Computed values

PBEsol on HSE06 geometries run on zinc-blende GaAs (F-43m), Ga on As's site next to Zn on Ga's site, charge 0, spin 1/2, about Cs symmetry, nucleus: Ga with 4 As at 2.45 to 2.46 Å, 6.16 Å from the atom with the most spin, mean of 2 alike (remark: probably depends on the cell's size) finished: net spin on the atom (in its Voronoi cell) = 0.015 electrons
r2SCAN on HSE06 geometries run on monoclinic hafnium dioxide, nearest-neighbor S_{O}–F_{i} pair, charge 0, spin 1/2, on the O site with 3 Hf at a mean 2.08 Å, about C1 symmetry, nucleus: Hf with 7 O at 2.04 to 2.24 Å, 4.08 Å from the atom with the most spin (remark: this charge is never the stable one) finished: net spin on the atom (in its Voronoi cell) = 0.007 electrons
HSE06 hybrid DFT run on tetragonal rutile tin(IV) oxide, nearest-neighbor Ta_{Sn}–Va_{Sn} pair, charge -2, spin 1/2, about C1 symmetry, nucleus: Sn with 6 O at 2.06 to 2.08 Å, 3.57 Å from the atom with the most spin finished: net spin on the atom (in its Voronoi cell) = -0.001 electrons, net s spin on the atom (in its PAW sphere) = -0.001 electrons, net p spin on the atom (in its PAW sphere) = -0.001 electrons
HSE06 hybrid DFT run on HfSiO4 (I41/amd), N on O's site next to Y on Hf's site, charge 0, spin 1, about Cs symmetry, nucleus: Hf with 7 O at 2.04 to 2.30 Å and 1 N at 2.23 Å, 2.23 Å from the atom with the most spin finished: net spin on the atom (in its Voronoi cell) = -0.017 electrons, net s spin on the atom (in its PAW sphere) = -0.001 electrons, net p spin on the atom (in its PAW sphere) = -0.002 electrons, net d spin on the atom (in its PAW sphere) = -0.017 electrons
DD-PBE0 on HSE06 geometries run on 4H-carborundum (P63mc, #186), nearest-neighbor Cl_{C}–Ga_{Si} pair, 4H polytype, charge -1, spin 1/2, on the hexagonal site of C and the hexagonal site of Si, about C1 symmetry, nucleus: Si with 4 C at 1.89 Å and 1 Si at 2.63 Å, 2.63 Å from the atom with the most spin finished: net spin on the atom (in its Voronoi cell) = 0.059 electrons
PBEsol on HSE06 geometries run on alpha-quartz SiO2 (P3221), Al on Si's site next to S on O's site, charge +2, spin 1/2, about C1 symmetry, nucleus: Si with 3 O at 1.58 to 1.59 Å and 1 S at 2.35 Å, 2.35 Å from the atom with the most spin finished: net spin on the atom (in its Voronoi cell) = 0.003 electrons
PBEsol on HSE06 geometries run on wurtzite GaN (P63mc), Cd on Ga's site next to Mn on Ga's site, charge -1, spin 2, about Cs symmetry, nucleus: Ga with 4 N at 1.95 Å, 3.18 Å from the atom with the most spin, mean of 2 alike finished: net spin on the atom (in its Voronoi cell) = 0.007 electrons
PBEsol on HSE06 geometries run on HfZrO4 (Pc), Sc on Hf's site next to Sc on Hf's site, polar orthorhombic phase, Hf and Zr in alternate (001) planes, charge -1, spin 1/2, about C1 symmetry, nucleus: Sc with 7 O at 2.06 to 2.30 Å, part of the defect, 2.25 Å from the atom with the most spin (remark: this charge is never the stable one) finished: net spin on the atom (in its Voronoi cell) = -0.009 electrons
HSE06 hybrid DFT run on elemental silicon, nearest-neighbor B_{Si}–Ni_{i} pair, charge 0, spin 1/2, about Cs symmetry, nucleus: Si with 4 Si at 2.35 to 2.38 Å, 4.4 Å from the atom with the most spin, mean of 2 alike finished: net spin on the atom (in its Voronoi cell) = 0.009 electrons, net s spin on the atom (in its PAW sphere) = 0.001 electrons, net p spin on the atom (in its PAW sphere) = 0.003 electrons
PBEsol on HSE06 geometries run on monoclinic ZrO2 (P21/c), Cl on O's site next to Nb on Zr's site, charge +1, spin 1/2, on the O site with 3 Zr at a mean 2.09 Å, about C1 symmetry, nucleus: Zr with 7 O at 2.04 to 2.26 Å, 3.35 Å from the atom with the most spin finished: net spin on the atom (in its Voronoi cell) = 0.016 electrons